We ran HSE06@PBE on the (010) facet of Sr<sub>3</sub>As<sub>4</sub> (strontium arsenide) in Fdd2 (film 4.4 angstroms in thickness) and found that its E<sub>vac</sub> − E<sub>CBM</sub> is 2.10 eV. When MoReS<sub>2</sub>Te<sub>2</sub> in Cm is calculated with PBE+D3(BJ), the enthalpy of formation is -0.40 eV/atom. We ran LDA on the (100) facet of CNa<sub>4</sub>O<sub>6</sub>Zr in C2 (film 9.3 angstroms in thickness) and found that its calculated E<sub>g</sub>^dir is 2.983 eV. We ran PBEsol on the (110) surface of LaTh3Zn2 in Fmm2 (4.8 Å film) and found that its calculated bandgap is 0.00 eV. We ran HSE06@PBE on the (11-20) facet of BGaN<sub>2</sub> in R3m (film 5.8 angstroms in thickness) and found that its E<sub>vac</sub> − E<sub>VBM</sub> is 6.17 eV. When Br<sub>2</sub>ClSc in Pm is calculated with PBEsol, the bulk modulus B is 9 GPa. Measurements on SiC (4H, P63mc) find an electron affinity of 3.8 eV (approximate value). When a 2D sheet of carborundum in P-6m2 (1 monolayer) is calculated with rev-vdW-DF2, the E<sub>vac</sub> − E<sub>CBM</sub> is 2.66 eV. When the (100) facet of Na<sub>2</sub>MgCl<sub>4</sub> (sodium magnesium chloride) in Pbam (film 10.3 angstroms in thickness) is calculated with PBEsol+D3, the E<sub>vac</sub> − E<sub>CBM</sub> is 2.42 eV. When chlorine incorporated on the selenium sublattice in Br<sub>2</sub>Li<sub>4</sub>Se<sub>2</sub>Sr in P4/mmm (1 out of 8) is calculated with LDA (remark: doubtful: it includes the strain energy of another functional's geometry), the ΔE<sub>sub</sub> is 0.34 eV. Experimentally, NiTiO3 (R-3) has an ordered moment of 2.3 μB (for Ni, neutron diffraction). When ilmenite nickel titanium oxide is calculated with PBEsol (remark: not the ground state), the largest on-site spin moment is 1.478 μ_B. We ran PBE on Zn4Te3S in P-43m and found that its D<sub>calc</sub> is 5.208 g/cc, its average nearest-neighbor distance is 2.515 Å, its lattice parameter along the a axis is 5.997 Å, its average distance from Te to its 4 nearest neighbors is 2.657 Å and its average distance from S to its 4 nearest neighbors is 2.430 Å. Experiment gives bulk MgHg2 (tI6 (MoSi2), I4/mmm) a band gap of 0 eV (a metal, no gap). We ran PBE on the (100) facet of MgHg<sub>2</sub> intermetallic in I4/mmm (film 9.8 angstroms in thickness) and found that its calculated bandgap is 0.00 eV.